r²SCAN-D4//ωB97X-D3(BJ) gives the gas-phase dissociative electron attachment e⁻ + MeNO2 → NO2⁻ + CH3 (parent molecule: nitromethane) (remark: not checked against measurements) a thermochemical threshold energy at 0 K of 0.31 eV.